B2 KI; PBEsol+SOC; effective mass of electrons: 0.29 m0; vs expt.: KI (rock salt, Fm-3m): electron mass 0.54 m_e (polaron mass)
NiCoO2 in R-3m; SCAN; ⟨v_F⟩: 4.557 10⁵ m/s
monoclinic Na3BS3 in No. 15; LDA; computed smallest direct gap: 2.466 eV
BaVSe3 in P63/mmc, no spin; PBEsol; N(E) within ~0.2 eV of E_F: 1.072 states/eV per atom; total energy referenced to the ferromagnetically initialised calculation: 68.99 meV per V atom